{"formula": "a-InGaZnO4 with OH coverage of 6.9 nm⁻²", "case": "C atom (in CO2; bonded to 2 O, and to O of the surface) of reacted CO2 (turned into CHO3 (with OH from the slab, on In and Zn)), adsorbate coverage of 0.86 per nm²", "xc": "r2SCAN on r2SCAN+rVV10 geometries", "remark": "one small patch, and a learned potential made the glass; the surface is metastable, as it has a lower form; other products may be lower", "C Bader charge (ground state) [e]": 2.31}
{"formula": "self-trapped holes (a peroxide at charge +2) in amorphous In-Ga-Zn oxide (In:Ga:Zn = 1:1:2)", "case": "on atoms within a few Å of an O site at the top of the valence band, originally bonded to Zn at 1.93 Å, Zn at 1.97 Å, Zn at 1.98 Å, Zn at 2.04 Å, Fermi level at the conduction band minimum, against the perfect film", "xc": "DFT-r2SCAN", "remark": "a learned potential made the glass; not checked against measurements, and a related check on crystals missed; a single hole may be bound too weakly; one site in one model; the holes would rather be in the valence band", "defect formation energy, q = +1 [eV]": 1.62}
{"formula": "gaseous SiF2(NEt2)⁻", "case": "singlet, anion of: (diethylamido)difluorosilicon", "xc": "ωB97X-D3(BJ)", "ZPVE [eV]": 3.918}
{"formula": "oxygen interstitial defect in a-In-Ga-O, In/Ga = 1/5", "case": "mean over sites, EF = Ec, versus ½O2", "xc": "DD-PBE0", "remark": "a learned potential made the glass; not checked against measurements, and a related check on crystals missed", "defect formation energy, q = 0 [eV]": 1.03, "defect formation energy, q = -2 [eV]": -2.66}
{"formula": "Al3Ti", "sg": "I4/mmm", "case": "stoichiometric composition, Strukturbericht D0_22", "xc": "r2SCAN + transition-state theory with r2SCAN vibrations", "remark": "this method missed its lab check on diffusion in compounds", "local Arrhenius slope −kB ∂ln D/∂(1/T) at 300 °C for net-transport, non-tracer D of Ti within the basal plane [eV]": 4.36, "lg(D⊥c/(cm²/s)) of Ti, net-transport non-tracer diffusivity, T = 100 °C": -58.8, "lg(D⊥c/(cm²/s)) of Ti, net-transport non-tracer diffusivity, T = 300 °C": -38.3, "lg(D⊥c/(cm²/s)) of Ti, net-transport non-tracer diffusivity, T = 400 °C": -32.6, "basal-plane Arrhenius prefactor of the net-transport diffusivity of Ti, not tracer [cm²/s]": 1, "basal-plane activation volume ΔV* of the net-transport diffusion coefficient of Ti (not the tracer coefficient) [atomic volumes]": 0.97}
{"formula": "LaZnSn", "sg": "P6_3/mmc", "case": "cell and coordinates from the r²SCAN meta-GGA", "xc": "r2SCAN with spin–orbit coupling + Boltzmann transport with a constant relaxation time", "remark": "the same calculation in r2SCAN missed its lab check on Hall coefficients for a constant mean free path; the mean Hall coefficient's sign depends on the scattering that is assumed", "ordinary RH at 295 K (H ∥ a, low-field limit, negative if electron-like) [×10⁻¹⁰ m³/C]": 7.41, "low-field ordinary Hall coeff. (295 K, B ∥ c, n-type negative) [×10⁻¹⁰ m³/C]": 22.3, "low-field ordinary Hall constant at 295 K, averaged over field directions (positive if hole-like) [×10⁻¹⁰ m³/C]": 12.4}
{"formula": "otherwise hydrogen-covered silicon (001)-(2×1) surface", "case": "reaction F* + H* → HF(g) (recombinative desorption) at the two atoms of one dimer (Ge-F and Ge-H), 2.36 nm² surface cell", "xc": "transition-state theory on ωB97M-V//r2SCAN+rVV10 with a CCSD(T) cluster correction", "remark": "r2SCAN+rVV10 missed its lab check on barriers", "log10 of the rate constant in s⁻¹ at 400 °C": -1.6, "log10 of the rate constant in s⁻¹ at 600 °C": 1.8, "log10 of the rate constant in s⁻¹ at 800 °C": 4.0, "log10 of the rate constant in s⁻¹ at 1000 °C": 5.4}
{"formula": "bare GaN(10-10)", "case": "Cl atom (in Cl2MoO2; bonded to Mo) of reacted MoO2Cl2 (split into ClMoO2 (on Ga and N) and Cl (on Ga)), coverage 1.01 per nm²", "xc": "r2SCAN ΔSCF on r2SCAN+rVV10 geometries", "remark": "not checked against measurements; other products may be lower; less sure, as electrons probably drifted into a level that the hole pulls down", "EB(Cl 2p3/2) − EB(Cl 2p3/2, Cl bonded to Mo in MoO2Cl2 gas) [eV]": -2.45, "final-state relaxation contribution to the Cl 2p3/2 chemical shift from chlorine bonded to molybdenum in the free MoO2Cl2 molecule [eV]": -1.64}
{"formula": "gaseous TeBr3", "case": "name: tellurium tribromide", "xc": "ωB97M-V//ωB97X-D3(BJ)", "remark": "not checked against measurements", "first vertical ionization energy [eV]": 8.81, "adiabatic ionisation potential (AIP) [eV]": 7.56, "vertical EA [eV]": 3.05, "adiabatic electron affinity (EA_a) [eV]": 3.84, "vertical detachment energy (VDE) of the anion [eV]": 4.06}
{"formula": "tetragonal BaTiO3", "sg": "P4mm", "case": "Co at the Ba position (CoBa), dopant-favourable growth limit, (Δμ_Co, Δμ_Ba) = (0, -4.45) eV with respect to the elements", "xc": "r2SCAN with HSE06 band edges", "remark": "the perfect host is probably unstable at 0 K; not checked against measurements", "E_f(q = +2, EF = E_VBM) [eV]": -1.22, "E_f(q = +1, EF = E_VBM) [eV]": -0.68, "E_f(q = 0, EF = E_VBM) [eV]": 1.22, "E_f(q = -1, EF = E_VBM) [eV]": 4.54, "defect formation energy with EF halfway between the VBM and CBM [eV]": 0.98}
{"formula": "antipolar o-ZrO2 (Pbca) with Ti substituted at 12.5% of the cation sites", "case": "stress-free, Zr28Ti4O64 SQS supercell, one configuration", "xc": "DFT-PBEsol", "remark": "not checked against measurements", "calculated band gap Eg (counting any defect levels) [eV]": 2.94}
{"formula": "(103)[010] symmetric tilt GB of C11b WSi2 with an interstitial F solute", "case": "1 solute atom per 1.00 nm²", "xc": "DFT-PBEsol", "remark": "not checked against measurements", "segregation energy for the energetically preferred site, interstitial solute in bulk WSi2 as reference (negative = stable segregation) [eV]": -1.72}
{"formula": "dissociation step *CH3CCCCH2 → *CH3CC + *CH2C on the (110) facet of RhAl terminated by both Al and Rh", "xc": "RPBE//rev-vdW-DF2", "remark": "not checked against measurements", "surface reaction energy ΔE, each adsorbate in its own cell [eV]": 0.48}
{"formula": "Ir", "sg": "Fm-3m", "case": "C-O pair (interstitial C and O off-centre on a vacant Ir site), 108-site supercell, C–O distance 4.39 Å, no shared host neighbors, C coordinated by 6 Ir and O by 3 Ir", "xc": "DFT-r2SCAN", "remark": "not checked against measurements; may include binding to the vacancy beside O; the interaction reaches far, so further shells and periodic images may matter", "binding energy Eb (positive values indicate an attractive interaction) [eV]": 0.392}
{"formula": "a-SiO2 surface at a coverage of 4.1 OH/nm²", "case": "band of the Si-O stretch of OH bonded to Si (mixed with the motion of the slab's own bonds; 3 modes per cell) at the reacting site before the step O-H* + SiMe3Cl → O-SiMe3* + HCl, cell area 1.5 nm²", "xc": "rev-vdW-DF2", "remark": "one small patch, and a learned potential made the glass", "mean length of the bonds involved in the stretch [Å]": 1.632}
{"formula": "adsorbate-free Ru(0001)", "case": "F atom (in C2H6FSi; bonded to Si, and to Ru of the surface) of reacted SiMe3F (split into C2H6FSi (on Ru) and CH3 (on Ru)), adsorbate coverage of 0.99 per nm²", "xc": "RPBE ΔSCF on r2SCAN+rVV10 geometries", "remark": "its lab check passed, but had no case like this; other products may be lower", "EB(F 1s) (EF = 0, calibrated to one experimental line) [eV]": 685.09}
{"formula": "amorphous InGaZnO_x (In/Ga/Zn molar ratio 2/3/1)", "case": "Ga atom (bonded to 5 O; 2.56 Å from the defect) at interstitial H (charge -1; as a hydroxyl; nearest metals Zn at 2.5 Å, Ga at 2.5 Å, Ga at 2.6 Å, Ga at 2.8 Å and Ga at 3.2 Å)", "xc": "DFT-r2SCAN", "remark": "such values missed their lab check; a learned potential made the glass; metals trap two of the electrons, and in HSE06 such forms are almost never as stable as charge +1", "C_Q (e²qQ/h) of ⁷¹Ga [MHz]": -7.7, "quadrupolar asymmetry": 0.50}
{"formula": "β-Si3N4(10-10) with 4.5 NH2 and 4.5 NH per nm²", "case": "Cl atom (in Cl3Hf; bonded to Hf) of the adsorbed product of the step N-H* + HfCl4 → N-HfCl3* + HCl, coverage 0.76 per nm²", "xc": "r2SCAN ΔSCF on r2SCAN+rVV10 geometries", "remark": "its lab check passed, but had no case like this; the product may have lower forms", "Cl 2p3/2 core-level binding energy (CLBE, from the surface's pre-adsorption vacuum level, aligned to one measured peak) [eV]": 203.79}
{"formula": "electron-attachment-induced NiPr2 loss from gas-phase ZnCl(NiPr2) giving ZnCl⁻", "xc": "B2GP-PLYP-D3(BJ)//ωB97X-D3(BJ)", "remark": "not checked against measurements", "thermochemical reaction threshold ΔE(0 K) [eV]": 0.97}
{"formula": "gaseous WOCl4(OMe2)", "case": "name: tetrachloro(dimethyl ether)oxotungsten", "xc": "B2GP-PLYP-D3(BJ)//ωB97X-D3(BJ)", "remark": "not checked against measurements", "first vertical ionization energy [eV]": 10.59, "adiabatic ionisation potential (AIP) [eV]": 9.71, "vertical EA [eV]": 2.87, "adiabatic electron affinity (EA_a) [eV]": 3.15, "vertical detachment energy (VDE) of the anion [eV]": 3.32}
{"formula": "wurtzite GaN with Mg on 16.7% of the cation sites and Si on 16.7% of the cation sites", "case": "(0001) film at -2% biaxial strain, one quasi-random Ga32Mg8Si8N48 cell", "xc": "DFT-r2SCAN", "remark": "not checked against measurements", "piezoelectrically stiffened longitudinal sound velocity along the c axis [km/s]": 8.71}
{"formula": "gas-phase ion-pair formation e⁻ + Si(vinyl)Cl2 → SiCl2⁻ + C2H3⁺ + e⁻", "xc": "r2SCAN-D4//ωB97X-D3(BJ)", "remark": "not checked against measurements", "thermochemical reaction threshold ΔE(0 K) [eV]": 9.88}
{"formula": "cubic InP", "sg": "F-43m", "case": "O at the P position (OP), neutral charge state with 1 unpaired electron", "xc": "r2SCAN + T-matrix and Boltzmann transport", "remark": "this method missed its lab check; leaves out scattering by the defect's spin or reorientation", "defect concentration at which κ_latt(300 K) is 10% below its defect-free value [cm⁻³]": 1.6e+19, "defect concentration at which κ_latt(300 K) is 50% below its defect-free value [cm⁻³]": 2.4e+20}
{"formula": "amorphous InGaZnO_x (In/Ga/Zn molar ratio 2/1/2)", "case": "O atom (of a hydroxyl; neighbours Ga at 1.91 Å (which has 4 O), Zn at 2.08 Å (5 O), In at 2.57 Å (6 O); H at 0.997 Å; 1.0 Å from the defect) at interstitial H (charge +1; as a hydroxyl; nearest metals Ga at 2.3 Å, Ga at 2.5 Å, Zn at 2.7 Å, Ga at 3.3 Å and In at 3.3 Å)", "xc": "HSE06 on r2SCAN geometries", "remark": "such values missed their lab check; a learned potential made the glass; includes a lasting rearrangement of the glass", "¹⁷O quadrupole coupling C_Q (eQV_zz/h) [MHz]": -4.48, "quadrupolar asymmetry": 0.63}